DFT results

| Compound | Symmetry | Case | Theory | EA [eV] |
|---|---|---|---|---|
| Sn₂ZrS₆ | #162 | freestanding sheet, 1 layer | LDA | 6.20 |